Calculated properties

Compound	Symmetry	Theory	net magnetic moment μ [Bohr magnetons per atom]
Rb₂LiVO₄ (rubidium lithium vanadium oxide)	Cmc2₁, orthorhombic	DFT-r2SCAN	0.00
Ba₃P₂O₈	R3̄m, rhombohedral	DFT-r2SCAN	0.00